Calculated properties

According to PET-OMAD-S (machine-learned potential), PbCdSeTe (P3m1) (remark: without LO-TO splitting) has an ω_max(Γ) of 169 cm^-1. According to PBEsol, gamma′-Co₃Ti (biaxially strained by -1.5% in the (110) plane) has a mean Fermi velocity ⟨v_F⟩ of 2.440 10⁵ m/s, a near-E_F spin polarization of -20.53 %, a largest atomic spin magnetic moment of 0.225 μ_B and a mean in-plane stress (negative in compression) of -4.402 GPa.